DFT results

1. MoS4Se4Sn2Zr [P3m1]: PET-OMat-S (machine-learned potential) (remark: doubtful: it includes the strain energy of another functional's geometry) ΔEf -0.60 eV per atom